Calculated properties

Within HISS, a regular C-C bond plus S near the SiO2-on-4H-SiC interface, polar faces, model 4 (1.1 Å into the 4H-SiC from interface 1, the Si face, (0001), of 4H-SiC against SiO2) (remark: one site in one model; shallow levels aren't counted; the defect moves or rebonds away from this site) is found to have a stable charge with the Fermi level at the VBM of 4H-SiC of 2 e and a stable charge with the Fermi level at the CBM of 4H-SiC of 0.00 e.